DFT results

formula, theory, remark, result
"a-Si–C–H (41 at.% Si, 27 at.% C and 32 at.% H, 2.045 g/cm3)", r2SCAN+rVV10, a learned potential made the glass; the alloy has partly unmixed, harmonic specific heat at 500 K 1.18 kJ/(kg K); harmonic specific heat at 600 K 1.27 kJ/(kg K)
a-Si₀.₇₁B₀.₂Al₀.₀₉OxNy (N/(N+O) = 0.2), r2SCAN+rVV10, a learned potential made the glass, harmonic specific heat at 500 K 1.01 kJ/(kg K); harmonic specific heat at 600 K 1.08 kJ/(kg K)
a-Hf₀.₉₅Al₀.₀₅O₁.₉₇₅, r2SCAN+rVV10, a learned potential made the glass, harmonic specific heat at 500 K 0.326 kJ/(kg K); harmonic specific heat at 600 K 0.337 kJ/(kg K)
B₂₈C₅Co₆₇ amorphous alloy, r2SCAN meta-GGA, a learned potential made the glass, harmonic specific heat at 100 K 0.217 kJ/(kg K); harmonic specific heat at 150 K 0.322 kJ/(kg K); harmonic specific heat at 200 K 0.393 kJ/(kg K); harmonic specific heat at 250 K 0.440 kJ/(kg K); harmonic specific heat at 300 K 0.473 kJ/(kg K); harmonic specific heat at 400 K 0.513 kJ/(kg K)
amorphous Ca54B24Si15Zr7, r2SCAN meta-GGA, a learned potential made the glass, harmonic specific heat at 500 K 0.672 kJ/(kg K); harmonic specific heat at 600 K 0.684 kJ/(kg K)
a-Si₀.₇₈B₀.₂₂OxNy (N/(N+O) = 0.45), r2SCAN+rVV10, a learned potential made the glass; the cells have voids, harmonic specific heat at 100 K 0.215 kJ/(kg K); harmonic specific heat at 150 K 0.369 kJ/(kg K); harmonic specific heat at 200 K 0.508 kJ/(kg K); harmonic specific heat at 250 K 0.630 kJ/(kg K); harmonic specific heat at 300 K 0.735 kJ/(kg K); harmonic specific heat at 400 K 0.896 kJ/(kg K)
B₁₄Fe₇₉W₇ amorphous alloy, r2SCAN meta-GGA, a learned potential made the glass, harmonic specific heat at 100 K 0.202 kJ/(kg K); harmonic specific heat at 150 K 0.283 kJ/(kg K); harmonic specific heat at 200 K 0.330 kJ/(kg K); harmonic specific heat at 250 K 0.358 kJ/(kg K); harmonic specific heat at 300 K 0.375 kJ/(kg K); harmonic specific heat at 400 K 0.396 kJ/(kg K)
amorphous Zn66In34 oxide, r2SCAN+rVV10, a learned potential made the glass, harmonic specific heat at 500 K 0.493 kJ/(kg K); harmonic specific heat at 600 K 0.505 kJ/(kg K)
a-La₀.₄₉Hf₀.₂₆Ba₀.₂₅OxNy (N/(N+O) = 0.13), r2SCAN+rVV10, a learned potential made the glass, harmonic specific heat at 500 K 0.328 kJ/(kg K); harmonic specific heat at 600 K 0.335 kJ/(kg K)
W₆₈Zr₃₂ amorphous alloy, r2SCAN meta-GGA, a learned potential made the glass, harmonic specific heat at 500 K 0.159 kJ/(kg K); harmonic specific heat at 600 K 0.160 kJ/(kg K)
a-N₂₉Ta₇₁, r2SCAN meta-GGA, a learned potential made the glass; some cells are partly ordered, harmonic specific heat at 100 K 0.102 kJ/(kg K); harmonic specific heat at 150 K 0.127 kJ/(kg K); harmonic specific heat at 200 K 0.143 kJ/(kg K); harmonic specific heat at 250 K 0.154 kJ/(kg K); harmonic specific heat at 300 K 0.162 kJ/(kg K); harmonic specific heat at 400 K 0.172 kJ/(kg K)
a-Ga₅Ge₁₈Te₇₇, r2SCAN+rVV10, a learned potential made the glass, harmonic specific heat at 100 K 0.175 kJ/(kg K); harmonic specific heat at 150 K 0.195 kJ/(kg K); harmonic specific heat at 200 K 0.204 kJ/(kg K); harmonic specific heat at 250 K 0.209 kJ/(kg K); harmonic specific heat at 300 K 0.211 kJ/(kg K); harmonic specific heat at 400 K 0.214 kJ/(kg K)
amorphous Si51H49 at 1.983 g/cm³, r2SCAN+rVV10, a learned potential made the glass, harmonic specific heat at 100 K 0.344 kJ/(kg K); harmonic specific heat at 150 K 0.533 kJ/(kg K); harmonic specific heat at 200 K 0.705 kJ/(kg K); harmonic specific heat at 250 K 0.846 kJ/(kg K); harmonic specific heat at 300 K 0.958 kJ/(kg K); harmonic specific heat at 400 K 1.11 kJ/(kg K)
a-Al₀.₆₉Si₀.₂₆B₀.₀₅O₁.₆₃, r2SCAN+rVV10, a learned potential made the glass, harmonic specific heat at 500 K 1.01 kJ/(kg K); harmonic specific heat at 600 K 1.07 kJ/(kg K)
a-In₀.₈₄Si₀.₁Sn₀.₀₆O₁.₅₈, r2SCAN+rVV10, a learned potential made the glass, harmonic specific heat at 100 K 0.170 kJ/(kg K); harmonic specific heat at 150 K 0.245 kJ/(kg K); harmonic specific heat at 200 K 0.303 kJ/(kg K); harmonic specific heat at 250 K 0.345 kJ/(kg K); harmonic specific heat at 300 K 0.376 kJ/(kg K); harmonic specific heat at 400 K 0.416 kJ/(kg K)
a-S₁₉Sb₄₉Te₃₂, r2SCAN+rVV10, a learned potential made the glass, harmonic specific heat at 100 K 0.182 kJ/(kg K); harmonic specific heat at 150 K 0.206 kJ/(kg K); harmonic specific heat at 200 K 0.217 kJ/(kg K); harmonic specific heat at 250 K 0.223 kJ/(kg K); harmonic specific heat at 300 K 0.226 kJ/(kg K); harmonic specific heat at 400 K 0.229 kJ/(kg K)